Calculations on LiAlS2 (space group I-42d) with PET-OMat-S (machine-learned potential) yield a lowest optical-branch frequency at the BZ center (negative for an imaginary mode) of 134.2 cm-1. With r2SCAN, we obtain for Cs3H2F (space group P-3m1) a lowest optical-branch frequency at the BZ center (negative for an imaginary mode) of 34.60 cm-1, a direction-averaged optical dielectric constant of 2.660, an isotropically averaged refractive index n(λ → ∞) of 1.631 and an optical anisotropy Δn (ne − no) of 0.000. Calculations on RbTlO (space group R3m) with r2SCAN+D3(BJ)-ATM yield a lowest optical-branch frequency at the BZ center (negative for an imaginary mode) of 63.67 cm-1, a direction-averaged optical dielectric constant of 5.113 and an isotropically averaged refractive index n(λ → ∞) of 2.261. Calculations on AgLu2AsSe2 (space group I-4m2) with r2SCAN yield a lowest optical-branch frequency at the BZ center (negative for an imaginary mode) of 24.33 cm-1. Calculations on Cd2MgZn3S6 (space group P1) with r2SCAN yield a lowest optical-branch frequency at the BZ center (negative for an imaginary mode) of 54.62 cm-1, a direction-averaged optical dielectric constant of 5.142 and an isotropically averaged refractive index n(λ → ∞) of 2.268. Calculations on BaSrAg2P2 (space group P-3m1) (-3.6% biaxial strain in the (0001) plane) with r2SCAN yield a lowest optical-branch frequency at the BZ center (negative for an imaginary mode) of 78.47 cm-1. With PBEsol, we obtain for ZrNiCuAl (space group P-3m1) a lowest optical-branch frequency at the BZ center (negative for an imaginary mode) of 125.2 cm-1, a basal-plane ρe-ph at room temperature of 25.46 μΩ·cm, a c-axis electron-phonon resistivity at room temperature of 48.62 μΩ·cm, an electron-phonon coupling strength λ of 0.273 and an electron mean free path λ (300 K) of 5.871 nm. Calculations on Rh5Cu (space group P4/mmm) (P = 4 GPa) with r2SCAN yield a lowest optical-branch frequency at the BZ center (negative for an imaginary mode) of 94.24 cm-1. With SevenNet-l3i5 (machine-learned potential), we obtain for Y2Ir6B (space group Fm-3m) a lowest optical-branch frequency at the BZ center (negative for an imaginary mode) of 94.99 cm-1. With PBEsol, we obtain for TiCu2Ga (space group P4/mmm) a lowest optical-branch frequency at the BZ center (negative for an imaginary mode) of 127.1 cm-1, a basal-plane ρe-ph at room temperature of 34.73 μΩ·cm, a c-axis electron-phonon resistivity at room temperature of 16.02 μΩ·cm, an electron-phonon coupling strength λ of 0.499 and an electron mean free path λ (300 K) of 3.226 nm. Calculations on delta′-NbN (ε_[1-100] = -0.75%, uniaxial) with r2SCAN yield a lowest optical-branch frequency at the BZ center (negative for an imaginary mode) of 175.2 cm-1. Calculations on SrYCuSe3 (space group Cmcm) with r2SCAN yield a lowest optical-branch frequency at the BZ center (negative for an imaginary mode) of 48.18 cm-1. Calculations on LaRhSi (space group P4/nmm) (at the lattice parameters of CaRhSi) with HSE06 yield a lowest optical-branch frequency at the BZ center (negative for an imaginary mode) of 101.2 cm-1. With CHGNet 0.3.0 (machine-learned potential), we obtain for Ti6SeO5 (space group P-62m) (under biaxial strain of -1% in the (10-10) plane) a lowest optical-branch frequency at the BZ center (negative for an imaginary mode) of 96.42 cm-1. Calculations on WTiMo2Te8 (space group Pmm2) (P = 1.5 GPa) with r2SCAN+rVV10 yield a lowest optical-branch frequency at the BZ center (negative for an imaginary mode) of 28.14 cm-1. With r2SCAN, we obtain for CaCdAsH (space group P63mc) a lowest optical-branch frequency at the BZ center (negative for an imaginary mode) of 60.13 cm-1, a direction-averaged optical dielectric constant of 8.153 and an isotropically averaged refractive index n(λ → ∞) of 2.855.